Crystal	Space group	Method	Result
tetragonal YbRu$_2$Si$_2$	No. 139	r²SCAN	d$_{NN}$(Ru–Si) 2.36 angstrom; d$_{NN}$(Yb–Ru) 3.16 angstrom
low-temperature tetragonal La$_2$NiO$_4$	-	r2SCAN+U	theoretical E$_g$^dir 2.98 eV